First-principles data

Formula & Space group & Method & V/N [Å³/atom] \\
\hline
Co$_{6}$YGe$_{6}$ & P6/mmm, no. 191 & PBEsol & 13.3 \\